HSE run on a C dangling bond (backed by three Si) with added F near the interface of SiO2 on the polar faces of 4H-SiC, 1.0 Å into the 4H-SiC from interface 2, the C face, (000-1), of 4H-SiC against SiO2 (remark: one site in one model; shallow levels aren't counted; a lower structure may be missing) finished: stable charge across the gap of 4H-SiC = 0.00 e